Relaxed structures from a DFT study of Be on Si's site at the C core of the basal 90° Shockley partial in SiC (P63mc)

They can include metastable forms and reference structures, such as a clean host or a free molecule. Learned potentials proposed many of the starting structures, and made any amorphous part.

The defect in the dipole's cell (BeC448Si447, charge -2), relaxed in r2SCAN:
896
Lattice="19.5527 -20.1928 -1.5565 17.7566 20.1928 1.5522 0 0 12.3107" pbc="T T T"
Si 8.97 -2.385 -0.167
C 8.887 -5.506 -0.059
C 17.579 -17.964 -0.012
Si 19.372 -17.342 -0.007
C 19.455 -15.448 -0.008
Si 15.94 -14.793 -0.009
Si 21.246 -14.824 -0.01
C 15.97 -12.904 -0.01
C 21.284 -12.92 -0.012
Si 14.206 -12.271 -0.01
Si 19.513 -12.286 -0.011
Si 24.856 -12.311 -0.019
C 14.204 -10.401 -0.012
C 19.521 -10.395 -0.011
C 24.865 -10.397 -0.013
Si 12.429 -9.785 -0.013
Si 17.742 -9.762 -0.01
Si 23.085 -9.755 -0.011
Si 28.434 -9.762 -0.015
C 12.411 -7.915 -0.018
C 17.72 -7.872 -0.01
C 23.076 -7.844 -0.009
C 28.443 -7.829 -0.008
Si 8.884 -7.349 -0.033
Si 14.168 -7.272 -0.014
Si 19.488 -7.238 -0.009
Si 24.858 -7.198 -0.008
Si 30.235 -7.206 -0.016
C 14.126 -5.4 -0.012
C 19.437 -5.35 -0.008
C 24.83 -5.285 -0.003
C 30.261 -5.287 -0.02
Si 10.644 -4.875 -0.021
Si 5.413 -4.81 -0.018
Si 15.868 -4.74 -0.01
Si 21.199 -4.704 -0.009
Si 32.082 -4.689 -0.01
Si 26.618 -4.618 0.032
C 10.648 -3.058 -0.012
C 5.49 -2.927 -0.014
C 15.769 -2.854 -0.004
C 21.087 -2.81 -0.011
C 32.164 -2.782 -0.015
Si 3.794 -2.237 0.014
Si 13.973 -2.24 -0.01
Si 19.262 -2.195 -0.007
Si 24.64 -2.115 0.012
Si 30.376 -2.107 -0.027
C 13.773 -0.361 0.014
C 19.06 -0.311 -0.002
C 36.011 -0.303 -0.004
Si 11.958 0.22 0.028
C 26.565 -2.683 0.092
C 4.052 -0.346 0.074
Si 5.939 0.242 0.124
Si 27.169 0.538 0.372
Si 9.4 0.195 1.216
C 8.065 -3.036 1.377
Si 25.078 0.535 1.403
C 8.965 2.097 1.421
C 20.231 -17.979 1.535
C 22.12 -15.465 1.531
C 16.807 -15.432 1.529
Si 23.924 -14.853 1.524
Si 18.586 -14.807 1.529
C 13.326 -12.882 1.529
C 18.623 -12.911 1.528
C 23.954 -12.938 1.523
Si 16.857 -12.278 1.528
Si 22.18 -12.295 1.527
C 11.549 -10.41 1.527
C 16.859 -10.397 1.527
C 22.191 -10.394 1.528
C 27.54 -10.406 1.523
Si 9.773 -9.804 1.525
Si 15.083 -9.771 1.527
Si 20.408 -9.76 1.528
Si 25.762 -9.755 1.526
C 9.765 -7.943 1.513
C 15.062 -7.891 1.525
C 20.391 -7.861 1.529
C 25.762 -7.83 1.53
Si 11.529 -7.317 1.526
Si 16.821 -7.251 1.528
Si 22.166 -7.224 1.53
Si 27.549 -7.188 1.535
C 6.255 -5.459 1.52
C 11.508 -5.463 1.529
C 16.771 -5.369 1.53
C 22.119 -5.33 1.531
C 27.558 -5.266 1.547
Si 8.031 -4.877 1.463
Si 13.237 -4.775 1.526
Si 18.522 -4.722 1.53
Si 23.891 -4.675 1.534
Si 29.385 -4.655 1.534
C 2.888 -2.871 1.545
C 13.164 -2.891 1.537
C 18.411 -2.831 1.532
C 23.777 -2.781 1.536
C 29.456 -2.758 1.534
Si 6.375 -2.359 1.532
Si 11.388 -2.296 1.516
Si 16.6 -2.212 1.535
Si 21.936 -2.174 1.532
Si 33.119 -2.173 1.529
C 21.695 -0.292 1.53
C 33.361 -0.28 1.502
Si 19.891 0.328 1.538
Si 35.163 0.337 1.526
Si 29.927 0.395 1.526
C 14.38 2.181 1.546
C 19.725 2.221 1.54
Si 5.188 2.794 1.546
Si 10.757 2.751 1.508
Si 16.146 2.817 1.541
Si 21.465 2.864 1.539
Si 31.858 2.895 1.545
C 5.249 4.698 1.537
C 10.686 4.663 1.53
C 16.067 4.713 1.54
C 21.396 4.75 1.545
C 31.921 4.78 1.545
Si 7.062 5.304 1.508
Si 12.468 5.31 1.535
Si 17.833 5.352 1.541
Si 28.426 5.459 1.549
C 7.077 7.231 1.527
C 12.443 7.228 1.54
C 17.798 7.251 1.543
C 23.119 7.282 1.548
C 28.426 7.322 1.544
Si 10.655 7.851 1.537
Si 16.011 7.867 1.542
Si 21.341 7.887 1.545
Si 26.651 7.917 1.549
C 10.659 9.775 1.542
C 16.007 9.765 1.544
C 21.329 9.765 1.543
C 26.644 9.776 1.54
Si 14.229 10.4 1.544
Si 19.558 10.395 1.544
Si 24.868 10.385 1.541
C 24.865 12.249 1.537
C 14.252 12.31 1.547
C 19.572 12.287 1.546
Si 16.041 12.929 1.548
Si 21.349 12.9 1.544
C 21.39 14.78 1.546
Si 27.662 -2.092 1.608
C 11.153 -0.41 1.599
C 1.344 -0.316 1.554
C 16.388 -0.329 1.553
Si 3.155 0.302 1.571
Si 14.553 0.285 1.567
C 3.353 2.195 1.554
C 30.084 2.289 1.56
C 24.911 2.387 1.551
Si 26.662 2.992 1.603
C 26.665 4.846 1.574
Si 23.145 5.404 1.551
C 16.097 14.825 1.551
Si 17.894 15.45 1.551
C 18.005 17.346 1.558
Si 16.258 17.995 1.554
C 28.157 -0.239 1.738
C 6.741 -0.523 1.762
C 8.267 -0.525 2.486
Si 8.809 -2.354 2.914
Si 8.885 -7.336 3.048
C 8.879 -5.482 3.025
Si 10.619 -4.822 3.05
Si 24.682 -2.119 3.044
C 24.413 -0.236 3
C 30.821 -0.248 3.016
Si 22.553 0.36 3.048
Si 7.951 2.716 2.974
C 7.954 4.645 3.028
C 17.575 -17.963 3.068
Si 19.368 -17.341 3.071
C 19.452 -15.447 3.069
Si 15.95 -14.78 3.068
Si 21.244 -14.822 3.068
C 15.977 -12.896 3.068
C 21.282 -12.919 3.066
Si 14.209 -12.274 3.069
Si 19.512 -12.286 3.067
Si 24.858 -12.313 3.059
C 14.207 -10.403 3.067
C 19.52 -10.395 3.067
C 24.867 -10.398 3.064
Si 12.431 -9.79 3.065
Si 17.741 -9.763 3.067
Si 23.085 -9.756 3.066
Si 28.434 -9.761 3.065
C 12.418 -7.926 3.06
C 17.719 -7.873 3.067
C 23.077 -7.844 3.068
C 28.442 -7.828 3.074
Si 14.171 -7.276 3.063
Si 19.487 -7.239 3.068
Si 24.859 -7.199 3.069
Si 30.236 -7.206 3.076
C 14.131 -5.404 3.063
C 19.434 -5.351 3.069
C 24.832 -5.288 3.069
C 30.263 -5.287 3.085
Si 5.413 -4.816 3.069
Si 15.87 -4.74 3.069
Si 21.197 -4.706 3.069
Si 32.089 -4.697 3.076
Si 26.622 -4.62 3.076
C 5.494 -2.941 3.08
C 10.575 -2.934 3.056
C 15.769 -2.851 3.075
C 21.08 -2.815 3.069
C 32.184 -2.801 3.08
C 26.573 -2.687 3.079
Si 3.788 -2.247 3.085
Si 13.971 -2.24 3.081
Si 19.258 -2.197 3.072
Si 30.414 -2.111 3.071
C 13.7 -0.362 3.135
C 3.971 -0.349 3.114
C 19.046 -0.314 3.069
C 36.001 -0.301 3.077
Si 0.506 0.321 3.096
Si 17.238 0.311 3.08
Si 32.564 0.361 3.054
C 6.068 2.132 3.071
C 11.662 2.125 3.086
C 17.07 2.206 3.079
C 22.355 2.247 3.08
C 32.711 2.256 3.078
C 27.527 2.377 3.149
Si 2.491 2.83 3.095
Si 13.45 2.778 3.087
Si 18.82 2.841 3.077
Si 24.069 2.93 3.101
Si 34.486 2.872 3.078
Si 29.277 3 3.094
C 13.377 4.683 3.079
C 18.741 4.731 3.08
C 24.031 4.801 3.101
C 29.3 4.851 3.084
Si 9.763 5.275 3.064
Si 15.154 5.331 3.081
Si 20.497 5.372 3.082
Si 25.782 5.445 3.108
Si 31.07 5.438 3.083
C 9.758 7.211 3.075
C 15.122 7.24 3.081
C 20.463 7.262 3.083
C 25.77 7.311 3.092
Si 7.98 7.861 3.07
Si 13.331 7.857 3.081
Si 18.681 7.876 3.082
Si 23.993 7.904 3.087
Si 29.31 7.922 3.083
C 13.332 9.769 3.083
C 18.672 9.765 3.083
C 23.984 9.769 3.081
Si 11.554 10.418 3.081
Si 16.898 10.398 3.083
Si 22.211 10.391 3.082
C 11.569 12.346 3.086
C 16.919 12.298 3.086
C 22.217 12.269 3.082
Si 18.701 12.918 3.086
Si 23.991 12.869 3.076
Si 13.368 12.951 3.085
C 18.754 14.808 3.089
C 13.413 14.853 3.087
Si 20.542 15.428 3.087
Si 15.224 15.467 3.089
C 15.329 17.366 3.091
Si 18.914 17.98 3.098
Si 5.771 0.24 3.152
Si 11.812 0.22 3.19
Si 27.876 0.565 3.444
Si 8.344 0.211 4.3
C 8.057 -3.008 4.505
Si 29.97 0.541 4.474
C 8.796 2.084 4.506
C 20.23 -17.977 4.609
C 22.119 -15.463 4.605
C 16.805 -15.434 4.608
Si 23.923 -14.851 4.599
Si 18.585 -14.808 4.609
C 13.323 -12.889 4.608
C 18.623 -12.912 4.607
C 23.954 -12.937 4.598
Si 16.857 -12.278 4.608
Si 22.18 -12.295 4.604
C 11.55 -10.41 4.604
C 16.859 -10.397 4.607
C 22.191 -10.394 4.605
C 27.538 -10.407 4.6
Si 9.774 -9.805 4.601
Si 15.083 -9.769 4.606
Si 20.409 -9.759 4.606
Si 25.762 -9.754 4.604
C 9.766 -7.946 4.587
C 15.061 -7.889 4.604
C 20.393 -7.859 4.607
C 25.761 -7.828 4.608
Si 11.529 -7.315 4.591
Si 16.821 -7.251 4.606
Si 22.169 -7.222 4.607
Si 27.545 -7.179 4.614
C 6.258 -5.463 4.601
C 11.507 -5.457 4.583
C 16.771 -5.37 4.608
C 22.126 -5.325 4.608
C 27.535 -5.242 4.626
Si 8.025 -4.863 4.561
Si 13.246 -4.788 4.604
Si 18.522 -4.723 4.609
Si 23.902 -4.668 4.607
Si 29.34 -4.604 4.61
C 2.89 -2.865 4.625
C 13.182 -2.915 4.611
C 18.411 -2.833 4.611
C 23.811 -2.765 4.598
C 29.339 -2.629 4.606
Si 11.413 -2.353 4.631
Si 6.382 -2.297 4.616
Si 16.604 -2.213 4.616
Si 21.947 -2.172 4.601
Si 33.129 -2.174 4.611
C 1.359 -0.316 4.644
C 16.408 -0.33 4.619
C 21.696 -0.292 4.577
C 33.361 -0.281 4.609
Si 14.587 0.286 4.642
Si 19.89 0.328 4.598
Si 35.161 0.338 4.619
Si 25.118 0.387 4.6
C 3.367 2.189 4.638
C 14.398 2.182 4.619
C 19.721 2.221 4.614
C 24.959 2.285 4.633
C 30.142 2.391 4.623
Si 10.691 2.679 4.606
Si 5.209 2.78 4.632
Si 16.156 2.82 4.619
Si 21.459 2.864 4.616
Si 31.892 2.938 4.619
C 10.654 4.624 4.609
C 5.256 4.688 4.617
C 16.072 4.715 4.618
C 21.394 4.751 4.621
C 31.941 4.809 4.62
Si 7.069 5.291 4.591
Si 12.452 5.291 4.617
Si 17.836 5.354 4.619
Si 23.139 5.416 4.628
Si 28.426 5.449 4.632
C 7.08 7.224 4.605
C 12.435 7.218 4.617
C 17.8 7.252 4.621
C 23.115 7.29 4.625
C 28.426 7.315 4.624
Si 10.652 7.853 4.614
Si 16.012 7.867 4.62
Si 21.338 7.89 4.623
Si 26.651 7.916 4.628
C 10.658 9.776 4.618
C 16.008 9.766 4.621
C 21.328 9.767 4.621
C 26.644 9.774 4.618
Si 14.23 10.403 4.621
Si 19.557 10.396 4.622
Si 24.869 10.386 4.619
C 14.252 12.313 4.624
C 19.571 12.286 4.624
C 24.867 12.254 4.614
Si 16.041 12.93 4.624
Si 21.348 12.899 4.622
C 16.096 14.826 4.627
C 21.389 14.778 4.625
Si 17.894 15.451 4.629
C 18.004 17.35 4.635
Si 16.255 17.995 4.632
Si 27.38 -2.063 4.674
C 6.59 -0.402 4.696
Si 3.184 0.298 4.671
Si 26.668 2.973 4.677
C 26.663 4.833 4.65
C 11.026 -0.525 4.83
C 26.895 -0.232 4.8
C 9.483 -0.554 5.507
Si 8.988 -2.376 5.975
C 17.579 -17.964 6.144
Si 19.372 -17.342 6.149
C 19.455 -15.448 6.147
Si 15.94 -14.793 6.146
Si 21.246 -14.824 6.146
C 15.97 -12.904 6.145
C 21.284 -12.92 6.144
Si 14.206 -12.271 6.145
Si 19.513 -12.286 6.145
Si 24.856 -12.312 6.137
C 14.205 -10.401 6.144
C 19.521 -10.395 6.145
C 24.866 -10.397 6.142
Si 12.429 -9.785 6.143
Si 17.742 -9.762 6.145
Si 23.085 -9.755 6.144
Si 28.434 -9.762 6.14
C 12.411 -7.916 6.138
C 17.72 -7.872 6.144
C 23.076 -7.844 6.146
C 28.442 -7.829 6.147
Si 8.886 -7.347 6.123
Si 14.169 -7.274 6.144
Si 19.488 -7.238 6.146
Si 24.858 -7.198 6.147
Si 30.235 -7.206 6.139
C 8.892 -5.503 6.096
C 14.128 -5.403 6.147
C 19.437 -5.351 6.146
C 30.261 -5.287 6.136
Si 10.649 -4.872 6.14
Si 5.413 -4.809 6.138
Si 15.87 -4.741 6.149
Si 21.199 -4.705 6.146
Si 32.082 -4.689 6.145
C 5.49 -2.926 6.143
C 21.088 -2.811 6.142
C 32.164 -2.782 6.141
Si 19.263 -2.196 6.148
Si 30.376 -2.107 6.128
C 19.063 -0.312 6.147
C 24.234 -0.261 6.103
C 30.643 -0.215 6.081
Si 22.488 0.35 6.128
Si 32.498 0.372 6.126
C 11.688 2.126 6.14
Si 7.967 2.715 6.102
C 7.958 4.646 6.127
Si 9.764 5.282 6.147
C 9.758 7.217 6.15
Si 7.98 7.862 6.147
C 24.83 -5.285 6.152
Si 26.618 -4.618 6.187
C 10.66 -3.052 6.152
C 15.774 -2.856 6.154
C 26.565 -2.683 6.247
Si 3.794 -2.237 6.171
Si 13.981 -2.244 6.163
Si 24.64 -2.115 6.167
C 13.789 -0.364 6.178
C 4.053 -0.345 6.231
C 36.011 -0.303 6.152
Si 0.501 0.323 6.17
Si 17.24 0.309 6.163
C 6.1 2.141 6.187
C 17.069 2.205 6.159
C 22.346 2.246 6.151
C 32.699 2.257 6.157
C 27.515 2.354 6.228
Si 2.488 2.833 6.17
Si 13.459 2.783 6.157
Si 18.819 2.838 6.157
Si 24.063 2.934 6.155
Si 29.268 2.948 6.177
Si 34.482 2.869 6.16
C 13.382 4.689 6.154
C 18.741 4.729 6.158
C 24.028 4.803 6.159
C 29.294 4.82 6.17
Si 15.155 5.333 6.157
Si 20.497 5.371 6.161
Si 25.781 5.443 6.182
Si 31.064 5.427 6.161
C 15.124 7.241 6.158
C 20.464 7.262 6.161
C 25.77 7.309 6.168
Si 13.333 7.856 6.157
Si 18.681 7.876 6.161
Si 23.993 7.904 6.164
Si 29.311 7.923 6.161
C 13.334 9.767 6.158
C 18.672 9.765 6.161
C 23.984 9.769 6.159
Si 11.556 10.413 6.159
Si 16.898 10.398 6.161
Si 22.212 10.391 6.16
C 11.575 12.334 6.164
C 16.919 12.298 6.163
C 22.218 12.269 6.16
Si 13.37 12.948 6.165
Si 18.701 12.919 6.163
Si 23.993 12.868 6.155
C 13.418 14.849 6.169
C 18.754 14.809 6.166
Si 20.542 15.431 6.166
Si 15.226 15.466 6.168
C 15.335 17.365 6.171
Si 18.916 17.981 6.178
Si 5.942 0.243 6.288
Si 11.98 0.22 6.257
Si 27.169 0.538 6.528
Si 9.458 0.194 7.389
C 8.074 -3.025 7.522
Si 8.035 -4.869 7.617
Si 25.078 0.535 7.559
C 8.972 2.095 7.574
C 20.231 -17.979 7.691
C 22.12 -15.465 7.686
C 16.807 -15.432 7.684
Si 23.924 -14.853 7.679
Si 18.586 -14.807 7.684
C 13.326 -12.882 7.685
C 18.623 -12.911 7.683
C 23.954 -12.938 7.678
Si 16.857 -12.278 7.683
Si 22.181 -12.295 7.682
C 11.549 -10.41 7.683
C 16.859 -10.397 7.683
C 22.191 -10.394 7.683
C 27.54 -10.406 7.679
Si 9.773 -9.803 7.681
Si 15.083 -9.771 7.683
Si 20.408 -9.76 7.684
Si 25.762 -9.755 7.681
C 9.765 -7.943 7.669
C 15.062 -7.891 7.682
C 20.391 -7.861 7.685
C 25.762 -7.83 7.685
Si 11.53 -7.315 7.683
Si 16.822 -7.251 7.684
Si 22.166 -7.224 7.685
Si 27.549 -7.188 7.69
C 6.258 -5.456 7.674
C 11.509 -5.463 7.686
C 16.773 -5.372 7.685
C 22.119 -5.33 7.686
C 27.557 -5.266 7.703
Si 13.238 -4.767 7.687
Si 18.523 -4.723 7.686
Si 23.891 -4.675 7.689
Si 29.385 -4.655 7.689
C 2.888 -2.871 7.7
C 13.167 -2.891 7.697
C 18.416 -2.834 7.686
C 23.776 -2.781 7.691
C 29.456 -2.758 7.69
Si 6.381 -2.354 7.688
Si 11.399 -2.247 7.698
Si 16.606 -2.211 7.697
Si 21.936 -2.174 7.687
Si 33.119 -2.173 7.684
C 1.343 -0.316 7.709
C 16.408 -0.33 7.7
C 21.695 -0.292 7.684
C 33.361 -0.28 7.658
Si 3.155 0.303 7.727
Si 19.89 0.327 7.693
Si 35.163 0.337 7.682
Si 29.927 0.395 7.681
C 3.352 2.195 7.709
C 14.381 2.175 7.7
C 19.724 2.22 7.695
C 30.084 2.289 7.715
C 24.911 2.386 7.707
Si 10.773 2.748 7.699
Si 5.188 2.794 7.703
Si 16.138 2.813 7.7
Si 21.464 2.864 7.694
Si 31.858 2.895 7.701
C 5.249 4.698 7.693
C 10.683 4.672 7.678
C 16.068 4.712 7.696
C 21.396 4.749 7.7
C 26.665 4.846 7.73
C 31.921 4.78 7.7
Si 7.064 5.303 7.667
Si 12.467 5.308 7.698
Si 17.832 5.351 7.697
Si 23.145 5.403 7.707
Si 28.426 5.459 7.705
C 7.078 7.231 7.683
C 12.444 7.23 7.695
C 17.799 7.25 7.698
C 23.119 7.282 7.703
C 28.426 7.322 7.699
Si 10.655 7.851 7.693
Si 16.011 7.867 7.699
Si 21.341 7.887 7.7
Si 26.651 7.917 7.705
C 10.658 9.775 7.697
C 16.007 9.766 7.699
C 21.329 9.765 7.699
C 26.644 9.776 7.695
Si 14.229 10.401 7.7
Si 19.558 10.395 7.7
Si 24.868 10.385 7.697
C 14.252 12.31 7.703
C 19.573 12.287 7.701
C 24.867 12.25 7.693
Si 16.041 12.929 7.703
Si 21.349 12.9 7.699
C 16.097 14.825 7.706
C 21.39 14.781 7.701
Si 17.894 15.45 7.707
C 18.005 17.346 7.713
Si 16.258 17.995 7.71
Si 27.662 -2.093 7.764
C 11.167 -0.407 7.754
Si 14.556 0.271 7.758
Si 26.662 2.991 7.758
C 6.749 -0.521 7.92
C 28.157 -0.239 7.894
C 8.281 -0.524 8.635
Si 8.822 -2.348 9.065
Si 7.958 2.707 9.128
C 17.575 -17.963 9.223
Si 19.369 -17.341 9.227
C 19.453 -15.447 9.224
Si 15.95 -14.78 9.224
Si 21.244 -14.823 9.223
C 15.977 -12.896 9.223
C 21.282 -12.92 9.221
Si 14.209 -12.274 9.225
Si 19.512 -12.286 9.223
Si 24.859 -12.314 9.214
C 14.207 -10.404 9.223
C 19.52 -10.395 9.223
C 24.867 -10.398 9.22
Si 12.432 -9.789 9.221
Si 17.741 -9.763 9.223
Si 23.085 -9.756 9.222
Si 28.434 -9.761 9.22
C 12.418 -7.926 9.216
C 17.719 -7.874 9.223
C 23.077 -7.844 9.223
C 28.442 -7.828 9.23
Si 8.885 -7.333 9.203
Si 14.17 -7.272 9.219
Si 19.487 -7.239 9.224
Si 24.858 -7.199 9.224
Si 30.235 -7.206 9.232
C 8.88 -5.479 9.178
C 14.131 -5.402 9.22
C 19.435 -5.352 9.225
C 24.832 -5.288 9.225
C 30.263 -5.287 9.24
Si 5.413 -4.815 9.223
Si 10.621 -4.812 9.205
Si 15.871 -4.738 9.225
Si 21.197 -4.707 9.225
Si 32.089 -4.697 9.231
Si 26.621 -4.62 9.232
C 5.495 -2.941 9.232
C 10.576 -2.935 9.21
C 15.777 -2.861 9.231
C 21.081 -2.816 9.225
C 32.184 -2.801 9.236
C 26.573 -2.687 9.234
Si 3.79 -2.246 9.239
Si 13.979 -2.208 9.237
Si 19.259 -2.198 9.228
Si 24.681 -2.119 9.2
Si 30.414 -2.111 9.227
C 19.05 -0.315 9.226
C 36 -0.301 9.233
C 24.412 -0.237 9.156
C 30.821 -0.248 9.172
Si 17.237 0.306 9.238
Si 22.551 0.36 9.204
Si 32.564 0.362 9.209
C 6.067 2.132 9.225
C 11.654 2.147 9.223
C 17.068 2.203 9.234
C 22.354 2.247 9.236
C 32.711 2.256 9.233
Si 13.407 2.747 9.238
Si 18.816 2.84 9.232
Si 34.486 2.872 9.234
Si 29.277 3 9.25
C 7.956 4.641 9.184
C 13.382 4.682 9.232
C 18.74 4.73 9.235
C 29.3 4.851 9.239
Si 9.768 5.272 9.221
Si 15.148 5.328 9.236
Si 20.496 5.372 9.238
Si 31.07 5.438 9.239
C 9.758 7.212 9.23
C 15.124 7.241 9.237
C 20.463 7.262 9.238
C 25.77 7.311 9.247
Si 7.982 7.86 9.226
Si 13.332 7.856 9.237
Si 18.681 7.876 9.237
Si 23.993 7.904 9.242
Si 29.31 7.922 9.239
C 13.333 9.769 9.238
C 18.672 9.765 9.238
C 23.984 9.77 9.237
Si 11.554 10.418 9.237
Si 16.898 10.398 9.238
Si 22.212 10.391 9.238
C 11.569 12.346 9.241
C 16.919 12.298 9.241
C 22.218 12.27 9.237
Si 18.701 12.918 9.241
Si 23.993 12.872 9.231
Si 13.367 12.95 9.24
C 18.754 14.808 9.244
C 13.412 14.853 9.242
Si 20.542 15.428 9.243
Si 15.224 15.467 9.244
C 15.329 17.366 9.246
C 13.749 -0.38 9.274
C 3.972 -0.349 9.267
Si 5.774 0.241 9.307
Be 11.805 0.248 9.305
Si 0.506 0.321 9.251
C 27.527 2.377 9.305
Si 2.491 2.83 9.251
Si 24.068 2.929 9.256
C 24.031 4.801 9.257
Si 25.782 5.445 9.263
Si 18.914 17.98 9.253
Si 27.876 0.565 9.6
Si 8.364 0.205 10.463
Si 29.97 0.541 10.629
C 9.766 -7.945 10.741
Si 11.528 -7.313 10.745
C 11.505 -5.457 10.737
Si 8.025 -4.861 10.714
C 8.057 -3.006 10.657
C 21.695 -0.293 10.735
C 8.797 2.076 10.664
Si 10.71 2.646 10.717
Si 7.071 5.289 10.743
C 20.23 -17.978 10.765
C 22.119 -15.463 10.761
C 16.805 -15.434 10.763
Si 23.924 -14.851 10.753
Si 18.585 -14.808 10.764
C 13.323 -12.889 10.763
C 18.623 -12.912 10.762
C 23.954 -12.937 10.753
Si 16.857 -12.278 10.763
Si 22.18 -12.295 10.759
C 11.55 -10.41 10.76
C 16.859 -10.396 10.763
C 22.191 -10.394 10.761
C 27.539 -10.407 10.755
Si 9.774 -9.805 10.755
Si 15.083 -9.769 10.761
Si 20.409 -9.759 10.761
Si 25.762 -9.754 10.759
C 15.061 -7.889 10.76
C 20.393 -7.859 10.762
C 25.761 -7.828 10.764
Si 16.821 -7.251 10.762
Si 22.169 -7.222 10.762
Si 27.545 -7.179 10.769
C 6.258 -5.463 10.756
C 16.771 -5.372 10.764
C 22.126 -5.325 10.764
C 27.535 -5.242 10.781
Si 13.238 -4.773 10.755
Si 18.522 -4.722 10.764
Si 23.902 -4.668 10.762
Si 29.339 -4.604 10.765
C 2.891 -2.865 10.78
C 13.168 -2.902 10.761
C 18.413 -2.834 10.768
C 23.811 -2.766 10.754
C 29.338 -2.629 10.762
Si 6.382 -2.294 10.768
Si 11.397 -2.294 10.772
Si 16.604 -2.21 10.766
Si 21.947 -2.172 10.757
Si 33.129 -2.174 10.766
Si 27.38 -2.064 10.83
C 6.589 -0.402 10.844
C 1.359 -0.317 10.799
C 16.414 -0.329 10.783
C 33.361 -0.281 10.764
Si 3.184 0.297 10.825
Si 14.567 0.275 10.757
Si 19.887 0.327 10.756
Si 35.161 0.338 10.775
Si 25.118 0.387 10.755
C 3.367 2.189 10.793
C 14.392 2.178 10.772
C 19.719 2.22 10.77
C 24.958 2.285 10.788
C 30.142 2.391 10.778
Si 5.209 2.779 10.785
Si 16.144 2.815 10.771
Si 21.458 2.864 10.772
Si 31.892 2.938 10.775
Si 26.668 2.973 10.832
C 10.651 4.622 10.768
C 5.257 4.688 10.773
C 16.071 4.713 10.773
C 21.393 4.751 10.776
C 26.663 4.833 10.805
C 31.941 4.809 10.776
Si 12.448 5.284 10.763
Si 17.834 5.352 10.774
Si 23.138 5.416 10.783
Si 28.426 5.449 10.788
C 7.081 7.223 10.76
C 12.436 7.218 10.772
C 17.8 7.251 10.776
C 23.115 7.29 10.78
C 28.426 7.315 10.78
Si 10.653 7.851 10.77
Si 16.012 7.867 10.774
Si 21.338 7.89 10.778
Si 26.651 7.916 10.783
C 10.658 9.776 10.774
C 16.008 9.766 10.777
C 21.328 9.767 10.776
C 26.644 9.774 10.773
Si 14.23 10.403 10.776
Si 19.557 10.396 10.777
Si 24.869 10.387 10.774
C 14.252 12.313 10.779
C 19.572 12.286 10.779
C 24.868 12.255 10.769
Si 16.041 12.93 10.78
Si 21.348 12.899 10.777
C 16.096 14.826 10.782
C 21.389 14.779 10.779
Si 17.894 15.451 10.784
C 18.004 17.35 10.79
Si 16.255 17.995 10.787
C 10.95 -0.524 11.024
C 26.895 -0.232 10.955
C 9.45 -0.565 11.723
C 30.643 -0.215 12.236
Si 7.966 2.716 12.245
C 24.234 -0.26 12.259
Si 0.502 0.323 12.325
Si 17.235 0.31 12.315
Si 22.488 0.35 12.284
Si 32.498 0.372 12.282
C 6.099 2.14 12.342
C 11.687 2.126 12.297
C 17.067 2.205 12.315
C 22.346 2.246 12.306
C 32.699 2.257 12.312
Si 2.488 2.833 12.324
Si 13.457 2.783 12.297
Si 18.818 2.838 12.312
Si 24.063 2.934 12.31
Si 29.268 2.948 12.332
Si 34.482 2.869 12.315
C 7.958 4.646 12.283
C 13.381 4.688 12.308
C 18.741 4.729 12.314
C 24.028 4.803 12.315
C 29.294 4.82 12.325
Si 9.765 5.277 12.294
Si 15.154 5.332 12.308
Si 20.497 5.371 12.315
Si 25.781 5.443 12.337
Si 31.064 5.427 12.317
C 9.758 7.215 12.309
C 15.124 7.241 12.312
C 20.463 7.261 12.316
C 25.77 7.309 12.324
Si 7.981 7.861 12.302
Si 13.332 7.855 12.309
Si 18.681 7.876 12.315
Si 23.993 7.904 12.319
Si 29.31 7.923 12.316
C 13.334 9.767 12.314
C 18.672 9.765 12.316
C 23.984 9.769 12.314
Si 11.556 10.413 12.314
Si 16.898 10.398 12.316
Si 22.212 10.391 12.315
C 11.575 12.334 12.319
C 16.919 12.298 12.319
C 22.218 12.269 12.315
Si 13.37 12.948 12.32
Si 18.701 12.919 12.318
Si 23.993 12.869 12.31
C 13.418 14.849 12.324
C 18.754 14.809 12.321
Si 20.542 15.431 12.321
Si 15.227 15.466 12.323
C 15.335 17.365 12.327
Si 18.916 17.98 12.333
C 27.515 2.354 12.383
